{"compound": "Al4Ge3", "space_group": "C2221", "system": "compare: elements", "method": "BEEF-vdW", "DFT formation energy E_form (BEEF-vdW) [eV per atom]": 0.083, "formation energy uncertainty from the BEEF-vdW ensemble [eV per atom]": 0.150}